{"compound": "LaBiO2S", "space_group": "P21/m", "method": "r²SCAN+D4", "ΔHf [eV atom⁻¹]": -2.28}
{"compound": "CaSc2Ni3", "space_group": "P4/mmm", "method": "r²SCAN+rVV10", "ΔHf [eV atom⁻¹]": -0.30}
{"compound": "CdBi4Sb4Se", "space_group": "R3m", "method": "optB88-vdW", "remark": "doubtful: it includes the strain energy of another functional's geometry", "ΔHf [eV atom⁻¹]": 0.04}
{"compound": "In3Au6BiSb2", "space_group": "P1", "method": "PBEsol", "ΔHf [eV atom⁻¹]": -0.13}
{"compound": "RhGe2", "space_group": "I4/mcm", "method": "LDA", "ΔHf [eV atom⁻¹]": -0.37}
{"compound": "AuLaO2", "space_group": "P21/m", "method": "r2SCAN", "ΔHf [eV atom⁻¹]": -2.37}
{"compound": "MgCuO2", "space_group": "Cmme", "method": "LDA", "ΔHf [eV atom⁻¹]": -1.90}
{"compound": "LaSi2Ge3", "space_group": "Imm2", "method": "PET-OMAD-S (machine-learned potential)", "ΔHf [eV atom⁻¹]": -0.30}
{"compound": "LaIrAsO", "space_group": "P4/nmm", "method": "PBEsol", "ΔHf [eV atom⁻¹]": -1.89}
{"compound": "Mn3PtC", "space_group": "P-4m2", "method": "PBEsol", "ΔHf [eV atom⁻¹]": -0.17}
{"compound": "NbAuAl2", "space_group": "P4/mmm", "method": "MACE-MPA-0 (machine-learned potential)", "ΔHf [eV atom⁻¹]": -0.31}
{"compound": "ordered Cs0.5K0.5TlO", "space_group": "Cm", "method": "N12", "ΔHf [eV atom⁻¹]": -0.87}
{"compound": "TiRuPtAl", "space_group": "F-43m", "method": "MS2", "ΔHf [eV atom⁻¹]": -0.89}
{"compound": "W3Al2Si4", "space_group": "C2", "method": "revTPSS", "remark": "doubtful: it includes the strain energy of another functional's geometry", "ΔHf [eV atom⁻¹]": -0.39}
{"compound": "LiN3", "space_group": "I4/mcm", "method": "RPA@r²SCAN", "ΔHf [eV atom⁻¹]": 0.12, "experiment": "LiN3 (C2/m): formation enthalpy 11 kJ/mol, or 0.0285 eV/atom"}
{"compound": "LuSc3O6", "space_group": "R3", "method": "mBEEF", "ΔHf [eV atom⁻¹]": -3.81}
{"compound": "Mg2Zn2SeTe3", "space_group": "Cm", "method": "MACE-MPA-0 (machine-learned potential)", "ΔHf [eV atom⁻¹]": -0.75}
{"compound": "Mg2CdSe2Te", "space_group": "Cmc21", "method": "r²SCAN-L", "ΔHf [eV atom⁻¹]": -1.06}
{"compound": "ordered AgGaSe1.5Te0.5", "space_group": "C2", "method": "PBEsol", "ΔHf [eV atom⁻¹]": -0.36}
{"compound": "RuRh", "space_group": "P-6m2", "method": "LDA", "ΔHf [eV atom⁻¹]": 0.03}
{"compound": "Cs2Sb2SSe3", "space_group": "P1", "method": "PET-OMAD-S (machine-learned potential)", "ΔHf [eV atom⁻¹]": -0.70}
{"compound": "ordered PtIn0.5Ga0.5", "space_group": "P4/mmm", "method": "HSE06", "ΔHf [eV atom⁻¹]": -0.62}
{"compound": "Hf2CrRh", "space_group": "P4/mmm", "method": "PET-OMat-S (machine-learned potential)", "ΔHf [eV atom⁻¹]": -0.44}
{"compound": "LaN2", "space_group": "C2/c", "method": "HSE06", "ΔHf [eV atom⁻¹]": -0.81}
{"compound": "WNbSi4", "space_group": "P4/nmm", "method": "LDA", "ΔHf [eV atom⁻¹]": -0.49}
{"compound": "LaYCu2Si2", "space_group": "P-3m1", "method": "vdW-DF2", "ΔHf [eV atom⁻¹]": -0.59}
{"compound": "Zn2PBr", "space_group": "I-42d", "method": "PET-OMat-S (machine-learned potential)", "ΔHf [eV atom⁻¹]": -0.53}
{"compound": "RbAlCl6", "space_group": "P1", "method": "r²SCAN+D3(BJ)-ATM", "remark": "doubtful: it includes the strain energy of another functional's geometry", "ΔHf [eV atom⁻¹]": -1.58}
{"compound": "ordered Sr0.5Ca0.5Te", "space_group": "P4/mmm", "method": "r²SCAN-L", "ΔHf [eV atom⁻¹]": -1.88}
{"compound": "InGa5PAs5", "space_group": "Pmm2", "method": "PBEsol", "ΔHf [eV atom⁻¹]": -0.29}
{"compound": "MgZrGa2", "space_group": "P4/mmm", "method": "SOGGA", "ΔHf [eV atom⁻¹]": -0.50}
{"compound": "Zr6C3N2", "space_group": "C2/m", "method": "r2SCAN", "ΔHf [eV atom⁻¹]": -1.40}